Computed values

Q: What does HSE06@PBE give for a two-dimensional crystal of Br1 I1 Sn1 (remark: doubtful)?
A: The electron affinity is 3.76 eV.

Q: What does r2SCAN+D4 give for a sheet of BiSbTe3 (remark: doubtful)?
A: The electron affinity is 4.25 eV.

Task: estimate the PBE result for a sheet of Mo3Se5S (+0.75% biaxial strain in its plane) (remark: doubtful).
Answer: electron affinity 4.16 eV

Task: estimate the HSE06 result for a two-dimensional crystal of Pt1 Se8 Sn1 Zr2.
Answer: electron affinity 5.19 eV

Task: estimate the PBE result for a sheet of NaNbCl6 (+3% biaxial strain in its plane).
Answer: electron affinity 5.35 eV

Task: estimate the revPBE result for a two-dimensional crystal of phosphorus.
Answer: electron affinity 4.02 eV

Q: What does HSE03 give for a two-dimensional crystal of molybdenum diselenide (-1.2% uniaxial strain in its plane, at right angles to a shortest lattice vector)?
A: The electron affinity is 3.63 eV.

Task: estimate the r2SCAN result for a sheet of SnZrS2Se2.
Answer: electron affinity 6.23 eV

Q: What does HSE06@PBE give for a two-dimensional crystal of aluminum antimonide?
A: The electron affinity is 4.06 eV.

Task: estimate the r2SCAN result for a sheet of Pb2SSe (remark: doubtful).
Answer: electron affinity 2.78 eV

Task: estimate the LAK result for a two-dimensional crystal of gallium(II) sulfide (+3% biaxial strain in its plane).
Answer: electron affinity 3.91 eV

Task: estimate the PBE result for a two-dimensional crystal of indium(I) iodide.
Answer: electron affinity 2.75 eV

Task: estimate the LDA result for a two-dimensional crystal of hafnium trisulfide (on the lattice of TiS3).
Answer: electron affinity 5.32 eV

Task: estimate the PBEsol result for a sheet of Sn2Ge2Se5S3 (remark: doubtful).
Answer: electron affinity 5.65 eV

Q: What does HSE06+D3(BJ) give for a two-dimensional crystal of Ag1 Bi1 P2 S6 (on the lattice of AgP2BiSe6) (remark: doubtful: a control may not isolate what it is meant to, or may not be quite as described)?
A: The electron affinity is 4.16 eV.

Q: What does PBEsol+U give for a two-dimensional crystal of Mo1 O6 W1 (+1.5% uniaxial strain along a shortest lattice vector, other dimensions held) (remark: doubtful)?
A: The electron affinity is 6.79 eV.

Q: What does PBE give for a two-dimensional crystal of Ge3 S5 Se1 (on the lattice of Sn3S5Se) (remark: doubtful)?
A: The electron affinity is 5.94 eV.

Q: What does LDA give for a sheet of WMoSe4?
A: The electron affinity is 3.94 eV.

Task: estimate the WC result for a two-dimensional crystal of Mo2 Se1 Te3 (remark: doubtful).
Answer: electron affinity 3.97 eV

Task: estimate the r2SCAN result for a sheet of HfSn3S8.
Answer: electron affinity 5.78 eV

Q: What does PBEsol give for a sheet of In4AlGaS6 (remark: doubtful)?
A: The electron affinity is 4.31 eV.

Task: estimate the PBEsol+D3 result for a two-dimensional crystal of bismuth trichloride (+1.2% biaxial strain in its plane).
Answer: electron affinity 4.32 eV

Task: estimate the HSE06@PBE result for a sheet of BiSbSe3.
Answer: electron affinity 4.88 eV

Task: estimate the PBE result for a two-dimensional crystal of Cl1 Sc1 Te1 (+1.2% uniaxial strain in its plane, at right angles to a shortest lattice vector).
Answer: electron affinity 4.85 eV

Q: What does PBEsol give for a two-dimensional crystal of Cd1 S1 Se1 Sn1?
A: The electron affinity is 3.74 eV.

Q: What does LDA give for a sheet of MoSeTe?
A: The electron affinity is 4.16 eV.

Q: What does PBE give for a two-dimensional crystal of Bi1 In1 Se2 Te1 (remark: doubtful)?
A: The electron affinity is 4.87 eV.

Q: What does HSE03 give for a sheet of Ge2SeTe?
A: The electron affinity is 3.59 eV.

Task: estimate the TPSS result for a sheet of InSe (+1.5% biaxial strain in its plane).
Answer: electron affinity 4.58 eV

Task: estimate the HSE06 result for a two-dimensional crystal of Al1 B3 N2 P2.
Answer: electron affinity 3.28 eV

Q: What does PBE+D3(BJ) give for a two-dimensional crystal of Mg1 O3 Pb2?
A: The electron affinity is 1.82 eV.

Q: What does PBE give for a two-dimensional crystal of germanium monosulfide?
A: The electron affinity is 3.34 eV.